{"compound": "Ca2ZnFeO6", "space_group": "R-3", "method": "r²SCAN+U", "volume dependence of the magnetic moment, ∂ln m/∂ln V": 0.88, "bulk modulus under hydrostatic loading [GPa]": 146}
{"compound": "monoclinic Mo10Tl3O30", "space_group": "#12", "method": "r²SCAN+U", "volume dependence of the magnetic moment, ∂ln m/∂ln V": 0.03, "bulk modulus under hydrostatic loading [GPa]": 34.7}